Computed values

formula & symmetry & case & functional & result \\
\hline
Nb2WMo & Pmm2 & at 12 GPa & PET-MAD-S 1.6 (machine-learned potential) & volume 16 Å³ per atom \\
WMoTe4 & P-6m2 & - & r2SCAN+rVV10 & theoretical electronic band gap 0.9 eV \\
ordered Si$_{0.375}$Ge$_{0.625}$ & P$\bar{4}$3m, no. 215 & - & GFN1-xTB (tight binding) & volume 23 Å³ per atom \\
ordered Ca$_{0.5}$Ba$_{0.5}$O$_2$ & P2$_1$/c, no. 14 & - & DFT-PBEsol & θ$_D$ from elastic constants 380.8 K \\
V$_2$Co & Fm$\bar{3}$m, no. 225 & - & DFT-PBE & volume 14 Å³ per atom \\
NbTaNa$_2$O$_6$ & Fm$\bar{3}$m, no. 225 & -1% uniaxial strain along [110] & DFT (r2SCAN) & crystal density 5.634 g cm⁻³; average nearest-neighbor distance 2.129 Å; shortest Nb nearest-neighbour distance 1.968 Å; longest Nb bond length in the first coordination shell 1.975 Å; avg. transverse strain ε$_T$ 0.303 % \\
Zn$_2$GeSiN$_4$ & Pc, no. 7 & - & PET-OMat-S (machine-learned potential) & volume 11 Å³ per atom \\
KNaBr3 & R-3c & - & DFT-PBE & crystal density 2.989 g cm⁻³; average nearest-neighbor distance 2.999 Å; a-axis lattice constant 8.399 Å; c 16.46 Å; ⟨d$_{NN}$⟩ (Na site, 6-fold coordination) 2.902 Å \\
MnCuSb & I$\bar{4}$m2, no. 119 & -4.5% uniaxial strain along [100], other dimensions held & PET-OMat-S (machine-learned potential) & strain energy E$_s$ 14.73 meV atom⁻¹; uniaxial stress (+ tensile, − compressive) -5.656 GPa \\
Ti$_4$CN$_3$ & C2/m, no. 12 & - & DFT (LDA) & DOS near E$_F$ (about ±0.2 eV) 0.366 states/eV per atom \\
ordered Al$_{0.25}$Ga$_{0.75}$P & P$\bar{4}$3m, no. 215 & - & GW (G0W0 from PBEsol) & theoretical electronic band gap 2.0 eV \\
Sr2TiTaO6 & P4/mmm & +3% uniaxial strain along [100] & DFT-PBE & volume 13 Å³ per atom \\
ZrSc$_2$MgO$_6$ & P4/mmm, no. 123 & - & SevenNet-0+D3(BJ) (machine-learned potential) & volume 12 Å³ per atom \\
Ta$_2$AgSb$_3$ & P$\bar{4}$m2, no. 115 & - & DFT-PBEsol & volume 20 Å³ per atom \\
Sn$_2$LaPbO$_6$ & R32, no. 155 & - & SevenNet-l3i5 (machine-learned potential) & lowest zone-center optical phonon frequency (negative if imaginary) -96.14 cm⁻¹ \\
SiO$_2$ & P6$_2$22, no. 180 & +2% uniaxial strain along [11-20], other dimensions held & DFT-PBE & average nearest-neighbor distance 1.630 Å; shortest Si nearest-neighbour distance 1.629 Å; longest Si bond length in the first coordination shell 1.634 Å \\